Within AMSET without the carriers' screening of phonons (r2SCAN's bands fitted to HSE06's, with spin-orbit coupling), As$_{2}$BaGeSn in P4$_{2}$mc, tetragonal (temperature: 300, bands: hse06, carriers: electrons, doping: 19) is found to have an AMSET thermopower at n = 10¹⁹ cm⁻³ and T = 300 K of -280 μV/K, a peak n-type thermoelectric power factor S²σ at 300 K from AMSET of 16.4 μW/(cm K²), an n-type PF_max at 300 K (AMSET, best axis) of 22.7 μW/(cm K²), a best-to-worst-axis S²σ ratio at 300 K from AMSET, at the electron concentration that maximizes the best-axis S²σ of 5.6 and a peak n-type ZT at 300 K with an assumed lattice thermal conductivity of 0.34.